First-principles data

When Sr2NiRhO6 (Fm-3m) is calculated with r2SCAN+U, the density is 5.98 g/cm³.
We ran r2SCAN on Mg2AgAl (Cmcm) (remark: elastically unstable) and found that its density is 4.03 g/cm³.
When Cu2SnSiTe4 (Fmm2) is calculated with r2SCAN+rVV10, the density is 5.74 g/cm³.
When Ca2YTaO6 (I4/m) is calculated with r2SCAN, the density is 5.53 g/cm³.
When Sr2Mg6IrPd (Fm-3m) is calculated with r2SCAN, the density is 3.92 g/cm³.
When Ca4IrGa (C2/c) is calculated with r2SCAN, the density is 4.13 g/cm³.
We ran r2SCAN+U on NaFeZr2F11 (C2/m) and found that its density is 3.60 g/cm³.
We ran r2SCAN on Y4NiRh (C2/c) (remark: elastically unstable) and found that its density is 5.74 g/cm³.
When MgV3(SO4)6 (P1) is calculated with r2SCAN+U, the density is 2.86 g/cm³.
When Tl2OsBr6 (I4/mmm) is calculated with r2SCAN+rVV10, the density is 6.79 g/cm³.
We ran r2SCAN on TiWMoMn (F-43m) and found that its density is 10.9 g/cm³.
We ran r2SCAN+rVV10 on BaAgBSe3 (C2/m) and found that its density is 5.37 g/cm³.
When KAl5S8 (C2/m) is calculated with r2SCAN, the density is 2.71 g/cm³.
We ran r2SCAN+rVV10 on Mo3Te4Se2 (P-6m2) and found that its density is 7.15 g/cm³.
We ran r2SCAN on Ba6PdAu (P-31c) and found that its density is 4.46 g/cm³.
When Sc5Pt6Al (Immm) is calculated with r2SCAN, the density is 11.5 g/cm³.
We ran r2SCAN on Sc3TaO7 (C2221) and found that its density is 5.55 g/cm³.
We ran r2SCAN on Ca8Pd2In (C2/m) (remark: elastically unstable) and found that its density is 3.10 g/cm³.
We ran r2SCAN on NiRh4Al3 (P4/mmm) and found that its density is 8.78 g/cm³.
We ran r2SCAN on AgTiWO6 (C2/c) and found that its density is 6.66 g/cm³.
When Pd3Se2 (C2/c) is calculated with r2SCAN (remark: elastically unstable), the density is 9.05 g/cm³.
Experimentally, Zr5Al3 (phase not stated) has a density of 5.392 g/cm³ (X-ray density). When Zr5Al3 (P6_3/mcm) is calculated with r2SCAN, the density is 5.35 g/cm³.
When NpB6 (Pm-3m) is calculated with r2SCAN, the density is 7.25 g/cm³.
We ran r2SCAN on La2Pd4Zn3Ge (P-4m2) (remark: elastically unstable) and found that its density is 8.30 g/cm³.